First-principles data

amorphous hydrogenated silicon carbonitride (a-SiCN:H) containing 21 at.% hydrogen (Si46N32C26H28 model), reaction Si-H + HBr → Si-Br + H2 of one molecule with one Si-H bond, single typical site, bond length 1.49 Å, target Si coordination: 1 H, 1 N, 2 C, leaving H coordination: 1 Si
functional: r2SCAN+rVV10
remark: this method missed its lab check on reaction energies; the glass is a bond-switching model; this glass's gap and easiest reactions may be those of defects
reaction energy (relative to the gas-phase molecule and pristine glass, by-product in the gas phase, negative if exothermic): -0.66 eV

clean Pt(111), Mo atom (in F5Mo; bonded to 5 F, and to Pt of the surface) of the adsorbed product of the step MoF6 → MoF5* + F*, 0.94 nm⁻² coverage
functional: r2SCAN ΔSCF on r2SCAN+rVV10 geometries
remark: its lab check passed, but had no case like this; the program warned about the relaxation's electronic state; its calibration, in a metal, may not carry over; the product may have lower forms; less sure for a transition metal in a compound
Mo 3d5/2 core-level binding energy relative to E_F (calibrated against one experimental peak): 231.28 eV

diamond(100)-(2×1), with one H on each dimer atom, after replacing 1.0 H per nm² by Cl, simulation cell with a 1.01 nm² cross-section parallel to the surface
functional: rev-vdW-DF2//r2SCAN+rVV10
remark: r2SCAN+rVV10 missed its lab check on level shifts
vacuum-level shift ΔE_vac from the unmodified surface, with the slab-interior potential as reference: 0.39 eV

aniline adsorbed on bare β-Si3N4(10-10), coverage 0.76 per nm², intact
functional: rev-vdW-DF2//r2SCAN+rVV10
remark: not checked against measurements; at best metastable, as a reacted form is lower in r2SCAN+rVV10; a bond of the surface opens
E_ads (negative for stable adsorption): -2.39 eV